compound & symmetry & theory & remark & result \\
\hline
PbWO4 (lead tungsten oxide) & #63 & MS-B86bl & - & hole effective mass mh* harmonically averaged over directions 0.898 m0; relative total energy (I41/a phase taken as zero) 82.05 meV/atom \\
YBr2Cl & P1 & r2SCAN+D3(BJ) & - & hole effective mass mh* harmonically averaged over directions 1.336 m0 \\
AlAs3Ga3Sb & #6 & TASK & - & hole effective mass mh* harmonically averaged over directions 0.186 m0 \\
Cl4Cs2O2Ru & #139 & r2SCAN+D3(BJ) & - & hole effective mass mh* harmonically averaged over directions 3.272 m0 \\
AlB2GaInN5 & #8 & r2SCAN+D3(BJ) & - & hole effective mass mh* harmonically averaged over directions 0.953 m0 \\
YAgS2 & P3m1 & PBEsol & - & hole effective mass mh* harmonically averaged over directions 0.558 m0; Voigt–Reuss–Hill shear modulus 19.17 GPa; Young's modulus E in the Hill approximation 52.86 GPa; stiffness matrix element C11 116.8 GPa; stiffness matrix element C12 53.05 GPa \\
Cd2Be5Te7 (cadmium beryllium telluride) & #160 & PBEsol & - & hole effective mass mh* harmonically averaged over directions 0.370 m0 \\
As5Ga6Sb & #8 & r²SCAN & - & hole effective mass mh* harmonically averaged over directions 0.116 m0; Γ-point frequency of the computational cell's topmost phonon branch 271.2 cm⁻¹; GaSb–GaAs mixing energy (R-3m endmembers as reference) 11.44 meV/atom \\
Ag2MgSe4Si & #121 & BEEF-vdW & - & hole effective mass mh* harmonically averaged over directions 0.855 m0; Γ-point frequency of the computational cell's topmost phonon branch 392.3 cm⁻¹ \\
F5KLiORbTi & #44 & v2-sregTM & - & hole effective mass mh* harmonically averaged over directions 3.441 m0 \\
BrNSr2 & #160 & GLLB-SC & doubtful & hole effective mass mh* harmonically averaged over directions 4.262 m0 \\
BrCs6H4I & #12 & MS-B86bl & doubtful & hole effective mass mh* harmonically averaged over directions 1.630 m0 \\